Task: estimate the r2SCAN+rVV10 result for Sn3MnCd4Ag8Se12S4 (Cm).
Answer: bulk modulus 54 GPa